At the r2SCAN meta-GGA level, monoclinic ordered Hg0.25Zn0.75Se0.5Te0.5 [Pm, No. 6] (remark: without LO-TO splitting) shows a highest zone-center phonon of 210 cm-1. According to rVV10, rhombohedral ZrSn3Te8 [R-3m, No. 166] (remark: without LO-TO splitting) has a highest zone-center phonon of 174 cm-1. According to DFT-LDA, VWRhPt [Pmmm] (remark: without LO-TO splitting) has a highest zone-center phonon of 251 cm-1. At the MACE-MPA-0 (machine-learned potential) level, tetragonal RhNiCd2 [P4/mmm, No. 123] (remark: doubtful: it relaxed to a cell whose proportions differ from the given one's by over 8%; without LO-TO splitting) shows a highest zone-center phonon of 187 cm-1. At the r2SCAN meta-GGA level, monoclinic Sr4GeTeI2 [P2/m, No. 10] (remark: without LO-TO splitting) shows a highest zone-center phonon of 165 cm-1. At the DFT (PBEsol) level, orthorhombic CsRb3TeHI [Imm2, No. 44] (+4.5% shear strain between [100] and [010]) (remark: without LO-TO splitting) shows a highest zone-center phonon of 697 cm-1. According to r2SCAN meta-GGA, monoclinic WAs2 [C2/m, No. 12] (+1% uniaxial strain along [010]) (remark: without LO-TO splitting) has a highest zone-center phonon of 290 cm-1. According to PET-OMat-S (machine-learned potential), rhombohedral Al5P3Bi2 [R3m, No. 160] (remark: without LO-TO splitting) has a highest zone-center phonon of 419 cm-1.